DFT results

## ZB GaAs, Ga-site Fe (Fe_Ga), neutral, 5 unpaired electrons
r2SCAN meta-GGA results
distance of the iron atom from its nominal lattice position: 0.01 Å